Calculated properties

Crystal & Case & Functional & Remark & Result \\
\hline
clean Cu(111) & C atom (bonded to 2 H and 2 C; one of 2 alike) of intact adsorbed BuPO3H2, adsorbed at a surface density of 0.67 × 10¹⁴ per cm² & r2SCAN on r2SCAN+rVV10 geometries & - & Bader charge on C in the ground state 0.04 e; q$_{Bader}$(C) with the core hole (hole charge included) -1.07 e; adsorbate Bader electron gain in the core-hole state (overstates charge transfer) 0.25; range (max − min) of C 1s shifts over like atoms in the initial-state approximation 0.31 eV \\
silanol-terminated SiO$_{2}$ (α-cristobalite, (101) face) with 4.9 single ≡Si–OH sites per nm² & C atom (in C4H10InO3; bonded to 2 H, C and In) of the adsorbed product of the step O-InEt2* + O3 → O-InEt(OOOEt)* (earlier: InEt3 binds at O-H and loses Et as C2H6), adsorbed at a surface density of 0.61 × 10¹⁴ per cm² & r2SCAN on r2SCAN+rVV10 geometries & the product may have lower forms & Bader charge on C in the ground state -0.33 e; q$_{Bader}$(C) with the core hole (hole charge included) -1.15 e; adsorbate Bader electron gain in the core-hole state (overstates charge transfer) 0.13 \\